According to r2SCAN, rhombohedral PbSnTe2 (R-3m) has a volume of 33.6 A^3/atom.

At the r2SCAN level, PrEuPd4 (F-43m) shows a volume of 19.6 A^3/atom.

According to r2SCAN, monoclinic OsSbTe (P21/c) has a volume of 22.5 A^3/atom.

At the r2SCAN level, hexagonal LaPt4B (P6/mmm) shows a volume of 16.7 A^3/atom.